Computed values

Calculations on a polar Pca2_1 Hf₀.₅Zr₀.₅O₂(111) slab between the (0001) faces of two ruthenium electrodes shorted together (6 cation planes thick, ordered alloy, hcp Ru strained to fit the film, abrupt single-domain model, polarization counted from cubic fluorite, polarized from bottom to top, with one O vacancy just above cation plane 5 from the bottom (by its place in the cubic fluorite), on a site that is fourfold in the bulk, one per 45 Å², neutral cell) with LDA on r2SCAN+rVV10 geometries (remark: not checked against measurements) yield an uncorrected energy cost of creating a vacancy, taking O₂ at 0 K as the reference state of 6.12 eV.
With RPBE on r2SCAN+rVV10 geometries, we obtain for a polar Pca2_1 Hf₀.₅Zr₀.₅O₂(001) slab between the (110) faces of two platinum electrodes shorted together (8 cation planes thick, ordered alloy, fcc Pt strained to fit the film, abrupt single-domain model, polarization counted from cubic fluorite, polarized from bottom to top, with one O vacancy in the outermost layer at the bottom interface, one per 79 Å², neutral cell) (remark: not checked against measurements; the electrode is strained by up to 5.7%; an electrode reconstructed) an uncorrected energy cost of creating a vacancy, taking O₂ at 0 K as the reference state of 1.88 eV.